DFT results

According to SOGGA11, SnGe₆Se₃S₂Te₂ [Imm2, no. 44] (remark: doubtful: it relaxed to a cell whose proportions differ from the given one's by over 8%) has a volume of 22.0 Å³/atom.

According to DFT (PBEsol), V₃SbRh₁₂ [Im3̄m, no. 229] has a volume of 13.8 Å³/atom.

At the HSE06 hybrid DFT level, HfAg₂S₂Se [C2/m, no. 12] (under uniaxial strain of -2% in the [010] direction) shows a volume of 23.0 Å³/atom.

According to r2SCAN meta-GGA, the Sc-Ru-Co-Ga compound Sc₃RuCoGa₄ [P6̄, no. 174] ((0001) biaxial strain, ε = -2.4%) has a volume of 16.0 Å³/atom.